DFT results

Q: What does PBEsol ΔSCF on r²SCAN+rVV10 geometries give for a Cl atom (in Cl3Si; bonded to Si, and to Zr of the surface; Cl-Si 2.13 Å, Cl-surface Zr 3.11 Å) of the adsorbed product of the step SiCl3* → SiCl2* + Cl* (earlier: Si2Cl6 dissociates at its bond to SiCl3; SiCl3 = trichlorosilyl) on bare monoclinic ZrO2(-111) (coverage 0.75 per nm²) (remark: not checked against measurements; the product may have lower forms)?
A: The core-level Cl 2p3/2 binding-energy shift (relative to Cl bonded to Si in gaseous Si2Cl6) is -2.63 eV.

Q: What does PBEsol on HSE06 geometries give for a silicon-site vacancy in ZrSiO4 (I41/amd, #141) (charge 0, spin 1, about C1 symmetry, nucleus: Zr with 8 O at 2.03 to 2.46 Å, 3.39 Å from the atom with the most spin) (remark: a lower, rearranged state exists; the state is in doubt; the isotropic part is numerically unsure by about 3 MHz; the isotropic part lacks core polarization)?
A: The isotropic ⁹¹Zr hyperfine coupling a is -3.11 MHz.

Q: What does rev-vdW-DF2//r²SCAN+rVV10 give for the reaction Y-O-H* + Ti(OMe)4 → Y-O-Ti(OMe)3* + MeOH (next cycle's ligand exchange; following O-H* + YCp3 → O-Y(C5H5)2* + CpH and then O-Y(C5H5)2* + H2O → O-Y(C5H5)(OH)* + CpH and then O-Y(C5H5)(OH)* + H2O → O-Y(OH)2* + CpH; the grafted Y is bonded to three O and one OH of the surface) on SiO2(101) (α-cristobalite, 4.9 single silanols/nm²) (cell area 1.63 nm²) (remark: not checked against measurements; a surface group had already gained or lost an atom, unlike in the equation; the reference surface relaxed to a lower form; the starting fragment isn't quite the equation's)?
A: The adsorption energy before reaction (negative if bound) is -2.11 eV, the reaction energy (from the separated reactants to the separated products) is -0.96 eV, the reaction energy (from the separated reactants to the separated products, at the best site found) is -1.05 eV, the reaction energy (from the separated reactants to the adsorbed products, before desorption) is -1.46 eV and the desorption energy of the gaseous product is 0.50 eV.

Q: What does HSE06 hybrid DFT give for interstitial H (charge 0; as H on metal; nearest metals Zn at 1.8 Å, Zn at 1.9 Å, Zn at 2.6 Å, Ga at 2.6 Å and Zn at 3.0 Å) in amorphous In-Ga-Zn oxide (In:Ga:Zn = 2:1:3) (remark: not checked against measurements; a learned potential made the glass; the structure isn't a minimum in HSE06)?
A: The energy relative to the mean of the two neighbouring charge states (positive if this form is never stable, counting only the hydride at -1) is 1.92 eV.

Q: What does harmonic transition-state theory on rev-vdW-DF2 give for the reaction cyclo[C(CH2CH3)(SiI3)CHCHCHCH]* → (EtCp)* + SiI3* on Ni/Si-terminated NiSi(010) (axes b < a < c) (remark: this method missed its lab check on barriers; the surface itself rearranges)?
A: The log10 of the forward rate constant in s⁻¹ (200 °C) is 8.1, the log10 of the forward rate constant in s⁻¹ (300 °C) is 9.2, the log10 of the forward rate constant in s⁻¹ (400 °C) is 10.0 and the log10 of the reaction probability per collision from the gas (300 °C) is 0.0.

Task: estimate the RPBE on r²SCAN geometries result for vacancy-assisted titanium migration in ZrC (Fm-3m, #225) (occupying the Zr lattice site, associated with a missing Zr atom) (remark: not checked against measurements).
Answer: solute-vacancy binding energy (positive if they attract) 0.59 eV

Q: What does RPBE on rescaled r²SCAN geometries give for F trapped at a vacancy of Si in VSi2 (P6222, #180) (F coordination: 2 V + 4 Si, incl. E_f of the Si vacancy, μ_F from F2(g), μ_Si from elemental Si) (remark: not checked against measurements)?
A: The solution energy (without zero-point energy) is 0.89 eV and the solution energy (with zero-point energy from r2SCAN) is 0.91 eV.

Q: What does ωB97M-V/C-PCM//B3LYP-D4 give for Si–O bond cleavage in Si(OH)2F-OSiH3 (a cluster model of SiO2) by F⁻ in aqueous solution (1 extra explicit H2O, 1 M etchant, associative mechanism) (remark: this method missed its lab check; the change with temperature is unreliable; with so few waters the barrier may be far off)?
A: The log10 of the Eyring rate per bond in s⁻¹ (80 °C, 1 mol/L of etchant) is 4.1.

Task: estimate the RPBE result for a lone Co adatom on the Sn-alloyed Cu(111) surface, with Sn in 25% of top-layer sites (remark: not checked against measurements; the added element's arrangement is assumed).
Answer: hopping diffusion barrier in the easiest direction 0.407 eV

Task: estimate the HISS result for chlorine interstitial defect in a-In-Ga-O, In/Ga = 1/2 (at a site where it rests at charge -1 as a chloride ion, with Cl bonded to Ga at 2.18 Å, Fermi level at the conduction band minimum, against ½Cl2) (remark: a learned potential made the glass; not checked against measurements; one site in one model; includes a lasting rearrangement of the glass).
Answer: formation energy (charge -1) -1.29 eV

Q: What does RPBE ΔSCF on r²SCAN+rVV10 geometries give for a surface Pd atom (bonded to 9 Pd, and to Si of the adsorbate; level with the adsorbate-free surface's top heavy atom; one of 2 alike) beside reacted SiH2I2 (split into SiH (on Pd), H (on Pd) and 2 × I (on Pd)) on Pd(111) (clean surface) (surface coverage 0.95 nm⁻²) (remark: its lab check passed, but had no case like this; other products may be lower)?
A: The core-level Pd 3d5/2 binding energy (from the Fermi level, calibrated to one measured line) is 335.76 eV and the core-level Pd 3d5/2 binding-energy shift (relative to the substrate's own line) is 0.67 eV.

Q: What does (RPA+rSE)@PBEsol//r²SCAN+rVV10 give for the reaction 1/2 Cl2(g) → Cl(surface) on Cl-covered GaN(10-10) at a coverage of 8.1 Cl atoms/nm², starting from the clean surface (0.99 nm² supercell) (remark: not checked against measurements; a rebuilt layer, which a real surface needn't reach)?
A: The mean reaction energy (from zero up to this coverage) is -1.51 eV.

Task: estimate the r²SCAN-D4//rev-vdW-DF2 result for the Fe3(CO)9Te2 crystal (crystal of discrete molecules packed in P-1, 2 f.u. in the primitive cell) (remark: the same calculation in rev-vdW-DF2 missed its lab check on differences between like compounds).
Answer: static sublimation energy (no vibrations) 117.9 kJ/mol, sublimation enthalpy at 298 K 113.7 kJ/mol and D4 dispersion part of the static sublimation energy 82.0 kJ/mol

Task: estimate the r2SCAN meta-GGA result for tungsten interstitial migration in HfC (Fm-3m, #225) (remark: not checked against measurements).
Answer: migration barrier (in all three dimensions) 1.30 eV and solution energy at the highest saddle (against bulk W) 11.29 eV

Q: What does RPBE on rescaled r²SCAN geometries give for boron interstitial migration in Hf (P63/mmc, #194) (remark: the same calculation in r2SCAN missed its lab check on diffusivities)?
A: The migration barrier for diffusion within the (001) plane (without zero-point energy) is 2.07 eV and the migration barrier for diffusion within the (001) plane (with zero-point energy from r2SCAN) is 2.04 eV.

Q: What does HSE06 hybrid DFT give for the near-interfacial P_Si defect with H incorporated in SiO2-on-Si(001) (2.7 Å deep in Si, measured from interface 1) (remark: one site in one model; includes a wider rearrangement of the stack; not checked against measurements)?
A: The passivation reaction energy (negative if exothermic) exchanging atoms with H2 molecules (Fermi level at mid-gap of Si) is -0.73 eV.